DFT results

DFT-r2SCAN run on non-crystalline Ga-Zn oxide of metal composition Ga:Zn = 2:1, O atom (bonded to 2 Ga and 1 Zn; 3.88 Å from the defect) at an O vacancy (charge 0; the missing O was bonded to 2 Ga and 1 Zn; nearest metals Ga at 1.4 Å, Ga at 1.5 Å, Zn at 2.1 Å, Zn at 3.1 Å and Ga at 3.1 Å) (remark: such values missed their lab check; a learned potential made the glass) finished: nuclear quadrupole coupling constant C_Q of ¹⁷O = 4.91 MHz, ηQ = 0.65
DFT-r2SCAN run on Si vacancy with added 3 H near the interface of pseudomorphic Si0.5Ge0.5 on Si(001), depth in Si = 3.4 Å, relative to interface 1 (remark: one site in one model; the defect moves or rebonds away from this site; not checked against measurements) finished: energy required to remove 3 H as free atoms, with the charge staying at -1 = 8.91 eV
DFT-HSE06 run on oxygen vacancy with incorporated sulfur near the interface between amorphous SiO2 and the amorphous InGaZnO4 beneath it, in the amorphous InGaZnO4, 1.3 Å away from interface 1 (remark: one site in one model; shallow levels aren't counted; the passivant doesn't stay bonded at the defect; includes a wider rearrangement of the stack; a more oxidized form may be more stable; its depth differs with its charge) finished: stable charge state at the VBM of amorphous InGaZnO4 = 6 e
DFT-r2SCAN run on Bi at the Mo/α-Al2O3 coincidence phase boundary, (110) plane of Mo against the Al-terminated (0001) plane of α-Al2O3, Mo-site substitutional solute 1.5 Å off the interface plane, 1 solute per 0.77 nm², 11:4 surface-cell ratio, 7.1° in-plane rotation, Al2O3 under 2.4% and -3.9% strain (remark: not checked against measurements; an idealized interface, with no sites tried inside the Al2O3; the cell's two interfaces act on each other across the thin layer) finished: segregation energy relative to a substitutional site in bulk Mo (negative = favorable segregation) = -1.61 eV
r2SCAN on HSE06 geometries run on 4H-SiC (space group P63mc), Be on Si's site next to vanadium (V, which isn't a vacancy) on Si's site, 4H polytype, charge 0, spin 1/2, on the hexagonal site of Si and the quasi-cubic site of Si, about C1 symmetry, nucleus: Be with 3 C at 1.81 to 1.89 Å, part of the defect, 2.26 Å from the atom with the most spin finished: ⁹Be Fermi contact parameter = 4.78 MHz, dipolar hyperfine coupling constant T of ⁹Be (A∥ = a_iso + 2T) = -1.47 MHz, beryllium-9 nuclear quadrupole coupling constant (NQCC) = 1.42 MHz, spin-up minus spin-down electron count in the atom's Voronoi cell = 0.054 electrons
HISS run on GaAs, Ga antisite on the As site, total magnetization (μB): 3 for q = +1, 2 for q = 0 (remark: the spin is unsure; from an extrapolated curve; such barriers missed their lab check, and real ones can be far lower) finished: classical barrier for electron capture at charge state +1 (configuration-coordinate diagram) = 0.80 eV
BEEF-vdW on rescaled rev-vdW-DF2 geometries run on Nb in place of one Si atom in the top plane of the Si/Ti-terminated C54-TiSi2(131) surface, axes a < b < c (remark: the same calculation in rev-vdW-DF2 missed its lab check on pure metals) finished: Nb-for-Si substitution energy vs. solid niobium and silicon = 1.41 eV, energy of segregation from the corresponding site 4.6 Å deep to this site (negative if favorable) = -0.07 eV
ωB97M-V/SMD//B3LYP-D4 run on In–P bond-breaking step in the wet etching of InP (modeled by the In(OH)2(H2O)-PH2 cluster) by CH3COOH(aq), 3 additional explicit water molecules, 1 M etchant, pathway in which the metal first binds the incoming group (remark: this method missed its lab check; the metal has fewer neighbors than in many solids, so may react far more easily than its film; the metal may hold too few waters; ωB97M-V's barriers on metals are below measured ones) finished: ΔE‡_elec(gas) contribution to ΔG‡ (25 °C) = 127.4 kJ/mol, continuum solvation contribution to ΔG‡ at 25 °C = -16.3 kJ/mol, thermal enthalpy term ΔH‡_therm of the Gibbs energy of activation at 25 °C = -1.4 kJ/mol
DFT-r2SCAN run on rutile SnO2 (space group P42/mnm), Sn-site vacancy, spin magnetic moments of 0 and 1 μB in charge states 0 and -1, respectively, metastable in charge state 0 (remark: the same atoms are lower as another defect; a lower electronic state was found; from an extrapolated curve; such values missed their lab check) finished: E(q = -1, Req of q = 0) − E(q = -1, Req of q = -1) = 3.09 eV
r2SCAN+rVV10 on r2SCAN geometries run on Cl-covered Si0.5Ge0.5(100)(2×1) (two Cl per dimer, one on each atom), one impact of a neutral 50 eV Kr atom, incident along the surface normal, on a trajectory passing 0.53 Å from the Cl atom 2.0 Å above the top and 1.22 Å from the Ge atom at the top, substrate at 0 K, at the moment of maximum force on the projectile (remark: not checked against measurements; one trajectory, not a mean) finished: potential energy with respect to the substrate at rest and the projectile at infinite separation = 16.93 eV
HSE06-D3(BJ)//r2SCAN+rVV10 run on α-cristobalite SiO2(101) at a single-silanol coverage of 4.9 groups/nm², etch step (*O)ZrF3 + H2O(g) → *OH + ZrF3(OH)(g) (H2O breaking the last Zr-O back bond; once the site has reacted with 2 HF; Zr in place of the reacting Si atom; the site also has a dative bond to *OH), 1.63 nm² surface cell (remark: r2SCAN+rVV10 missed its lab check on barriers; in some methods the barrier is that of a needless saddle; the saddle may be that of another motion) finished: transition-state energy relative to the separated reactants = 0.77 eV, reverse barrier (from the adsorbed state) = 1.64 eV, overall barrier height (greatest energy of any state above any preceding one, desorption steps included) = 2.30 eV
DFT-r2SCAN run on a-InGaZnO4 (low density, 4.75 g/cc), O atom (bonded to 2 In and 2 Ga; 3.13 Å from the defect) at an O vacancy holding one H (charge -1; as H on metal; the missing O was bonded to 3 In; nearest metals In at 1.7 Å, In at 1.7 Å, In at 2.2 Å, Zn at 3.1 Å and Zn at 3.3 Å) (remark: not checked against measurements; a learned potential made the glass; it may ionize in a larger cell; metals trap two of the electrons, and in HSE06 such forms are almost never as stable as charge +1; without the cell's charged background, about 0.2 eV higher per unit of positive charge; with the core hole its sign may differ) finished: ΔEB(O 1s, initial state) with respect to the pristine-film O average = -0.26 eV, defect-induced initial-state shift in the O 1s binding energy of the same atom = 0.12 eV